DFT results

With MACE-MPA-0 (machine-learned potential), we obtain for Co2ZrEr (space group P4/mmm, No. 123) an elastic stiffness constant C44 of 37.67 GPa, a Poisson's ratio (Voigt–Reuss–Hill average) of 0.319, a vL (polycrystal) of 4.297 km s⁻¹, an aggregate shear-wave velocity VS of 2.215 km s⁻¹ and a ΘD (elastic) of 286.1 K.
Calculations on WHg3N4 (space group I-42m, No. 121) with MACE-MPA-0 (machine-learned potential) yield an elastic stiffness constant C44 of 22.46 GPa, a Poisson's ratio (Voigt–Reuss–Hill average) of 0.406, a vL (polycrystal) of 3.547 km s⁻¹, an aggregate shear-wave velocity VS of 1.411 km s⁻¹ and a ΘD (elastic) of 186.7 K.